Computed values

[r2SCAN+rVV10] BaCl2 (P-62m): modulus of elasticity in shear = 17 GPa, Young's modulus = 45 GPa